When Ga4Sc3AlO12 (P1, no. 1) is calculated with HSE06 (remark: doubtful: it includes the strain energy of another functional's geometry), the formation energy referenced to the Cm phases of GaAlO3 and GaScO3 is -24.53 meV per atom.
We ran HSE06 on Ga4ScAl3O12 (P1, no. 1) (remark: doubtful: it includes the strain energy of another functional's geometry) and found that its formation energy referenced to the Cm phases of GaAlO3 and GaScO3 is -13.81 meV per atom.